Formula & Space group & Method & Result \\
\hline
GaNaS$_{2}$ & I$\bar{4}$2d, tetragonal & r²SCAN & crystallographic density D$_{x}$ 2.86 g/cm³; formation energy ΔE$_{cp}$ relative to the most competing phases -50 meV per atom; cohesive energy (E$_{coh}$) 3.59 eV atom⁻¹ \\
Mn$_{8}$ScGe$_{4}$ & P6/mmm, hexagonal & r²SCAN & crystallographic density D$_{x}$ 6.75 g/cm³; formation energy ΔE$_{cp}$ relative to the most competing phases 144 meV per atom; cohesive energy (E$_{coh}$) 3.64 eV atom⁻¹; total density of states (TDOS) at E$_{F}$ 0.41 per eV per atom \\
Os$_{2}$WB$_{6}$ & P6$_{3}$/mmc, hexagonal & GGA-PBE & crystallographic density D$_{x}$ 12.54 g/cm³; formation energy ΔE$_{cp}$ relative to the most competing phases -11 meV per atom; cohesive energy (E$_{coh}$) 7.24 eV atom⁻¹; total density of states (TDOS) at E$_{F}$ 0.25 per eV per atom \\
MnAgSbBr$_{6}$ & P312, trigonal & r²SCAN+U+rVV10 & crystallographic density D$_{x}$ 4.84 g/cm³; formation energy ΔE$_{cp}$ relative to the most competing phases 11 meV per atom \\
HoSbTe & P4/nmm, tetragonal & GGA-PBE & crystallographic density D$_{x}$ 8.17 g/cm³; formation energy ΔE$_{cp}$ relative to the most competing phases -45 meV per atom; total density of states (TDOS) at E$_{F}$ 0.26 per eV per atom \\
Au$_{2}$W$_{15}$Sc$_{3}$ & P4/mmm, tetragonal & GGA-PBE & crystallographic density D$_{x}$ 16.08 g/cm³; formation energy ΔE$_{cp}$ relative to the most competing phases 48 meV per atom; cohesive energy (E$_{coh}$) 7.35 eV atom⁻¹; total density of states (TDOS) at E$_{F}$ 0.55 per eV per atom \\
CuScGe & P$\bar{6}$2m, hexagonal & r²SCAN & crystallographic density D$_{x}$ 6.23 g/cm³; formation energy ΔE$_{cp}$ relative to the most competing phases -72 meV per atom; cohesive energy (E$_{coh}$) 4.64 eV atom⁻¹; total density of states (TDOS) at E$_{F}$ 0.15 per eV per atom \\
OsMgLi$_{4}$O$_{6}$ & C2, monoclinic & r²SCAN & crystallographic density D$_{x}$ 5.26 g/cm³; formation energy ΔE$_{cp}$ relative to the most competing phases 4 meV per atom; cohesive energy (E$_{coh}$) 4.79 eV atom⁻¹ \\
NbHf$_{2}$InO$_{8}$ & P1, triclinic & r²SCAN & crystallographic density D$_{x}$ 8.33 g/cm³; formation energy ΔE$_{cp}$ relative to the most competing phases 43 meV per atom; cohesive energy (E$_{coh}$) 6.80 eV atom⁻¹ \\
MnVSrB$_{6}$ & Imm2, orthorhombic & r²SCAN & crystallographic density D$_{x}$ 4.86 g/cm³; formation energy ΔE$_{cp}$ relative to the most competing phases 118 meV per atom; cohesive energy (E$_{coh}$) 5.67 eV atom⁻¹; total density of states (TDOS) at E$_{F}$ 0.33 per eV per atom \\
Ta$_{3}$Y$_{2}$Rb$_{3}$O$_{12}$ & Cm, monoclinic & r²SCAN & crystallographic density D$_{x}$ 6.89 g/cm³; formation energy ΔE$_{cp}$ relative to the most competing phases 52 meV per atom; cohesive energy (E$_{coh}$) 6.49 eV atom⁻¹ \\
ordered Mg$_{0.5}$Hg$_{1.5}$Zr & P4/mmm, tetragonal & r²SCAN & crystallographic density D$_{x}$ 10.75 g/cm³; formation energy ΔE$_{cp}$ relative to the most competing phases -5 meV per atom; cohesive energy (E$_{coh}$) 2.66 eV atom⁻¹; total density of states (TDOS) at E$_{F}$ 0.72 per eV per atom \\